Computed values

- HfZrO4 (Pc), Mg on Hf's site next to W on Hf's site, polar orthorhombic phase, Hf and Zr in alternate (001) planes, charge -2, spin 1, about C1 symmetry, nucleus: W with 7 O at 2.02 to 2.29 Å, part of the defect and with the most spin: HSE06 (remark: transition-metal guests' couplings missed their lab check; the orbital term is left out, and may be large; the isotropic part lacks core polarization; in a test radical the isotropic part was over 25% off the all-electron value) axial hyperfine parameter b for ¹⁸³W (with A∥ = a + 2b) 9.70 MHz
- m-HfO2, W-Lu pair (W_Hf–Lu_Hf), charge 0, spin 1/2, about C1 symmetry, nucleus: W with 7 O at 1.92 to 2.22 Å, part of the defect and with the most spin: DD-PBE0 on HSE06 geometries (remark: transition-metal guests' couplings missed their lab check; the orbital term is left out, and may be large; the isotropic part lacks core polarization) axial hyperfine parameter b for ¹⁸³W (with A∥ = a + 2b) 36.8 MHz